{"formula": "YCo3B2", "sg": "P6/mmm", "xc": "r2SCAN", "bulk elastic modulus [GPa]": 206}
{"formula": "PdAs2O6", "sg": "P-31m", "case": "(10-11) surface", "xc": "r2SCAN", "γ_surf [J m⁻²]": 0.99}